C8H6CuN3 in P21/c by r²SCAN+rVV10 -> electron effective mass 3.20 m_e
NaTl5Br6 in C2/m by r²SCAN+rVV10 -> electron effective mass 0.39 m_e
CaMn2O4 in P21/m by r²SCAN+U -> electron effective mass 2.20 m_e
orthorhombic CuHfS4Y in Imma, orthorhombic by DFT (r2SCAN) -> electron effective mass 0.27 m_e
orthorhombic SiSr2 by DFT (r2SCAN) -> electron effective mass 0.29 m_e
tetragonal Cu2O2Pr2SeTe in P4mm, tetragonal by DFT (r2SCAN) -> electron effective mass 0.42 m_e
C17H14O3S2 in P-1 by r²SCAN+rVV10 -> electron effective mass 6.00 m_e
weberite-type F7GaMgNa2 by DFT (r2SCAN) -> electron effective mass 0.58 m_e
monoclinic Ge2PaTe6Tl3 in C2/m, monoclinic by r²SCAN+rVV10 -> electron effective mass 12.00 m_e
tetragonal FrLiS2Zn in I-4m2, tetragonal by DFT (r2SCAN) -> electron effective mass 0.25 m_e
C15H12ClN3O in P-1 by r²SCAN+rVV10 -> electron effective mass 9.90 m_e
rhombohedral C2CrKO6 in R-3, rhombohedral by r²SCAN+U -> electron effective mass 4.20 m_e
monoclinic AcF8Rb2Tl in P2/m, monoclinic by DFT (r2SCAN) -> electron effective mass 1.10 m_e
monoclinic HKP2S6 in C2/c, monoclinic by r²SCAN+rVV10 -> electron effective mass 0.85 m_e
monoclinic AgLuRaS3 in C2/m, monoclinic by DFT (r2SCAN) -> electron effective mass 0.47 m_e
trigonal Br6KPaTl in P-31c, trigonal by r²SCAN+rVV10 -> electron effective mass 18.00 m_e
hexagonal AlCoS7Sm3 in P63, hexagonal by DFT (r2SCAN) -> electron effective mass 8.90 m_e
monoclinic Ba5SrTe6 in C2/m, monoclinic by r²SCAN+rVV10 -> electron effective mass 0.38 m_e
orthorhombic FeLiMnO4 in Imma, orthorhombic by r²SCAN+U -> electron effective mass 1.20 m_e
K3Ti8O17 in Cm by r²SCAN+U -> electron effective mass 3.20 m_e
orthorhombic Br5LiRb2Sr in Cmc21, orthorhombic by r²SCAN+rVV10 -> electron effective mass 0.39 m_e
half-Heusler ZrCoSb in F-43m by DFT (r2SCAN) -> electron effective mass 1.50 m_e
monoclinic AcO3Tl in P21/m, monoclinic by DFT (r2SCAN) -> electron effective mass 0.44 m_e
triclinic F6Fe4O in P-1, triclinic by r²SCAN+U -> electron effective mass 0.58 m_e